First-principles data

* a-InGaZnO4 model prepared by cooling at 270 K/ps, O atom (bonded to 2 In and 2 Ga at 1.90 to 2.30 Å), defect-free quenched configuration #7: DFT-r2SCAN (remark: such values missed their lab check; a learned potential made the glass) ¹⁷O quadrupolar coupling constant C_Q 1.30 MHz, asymmetry parameter of the nuclear quadrupole interaction 0.31